First-principles data

Compound, Space group, System, Method, "Nearest-neighbour Fe–O distance, charge state -1 [Å]", "Fe displacement from the ideal lattice site, charge state -1 [Å]", "Nearest-neighbour Fe–O distance, charge state -2 [Å]", "Fe displacement from the ideal lattice site, charge state -2 [Å]", "Nearest-neighbour Fe–O distance, charge state -3 [Å]", "Fe displacement from the ideal lattice site, charge state -3 [Å]"
orthorhombic perovskite PbZrO3, "Pbam, no. 55", substitutional iron impurity at the zirconium site, r2SCAN, 1.94, 0.10, 2.00, 0.09, 1.93, 0.72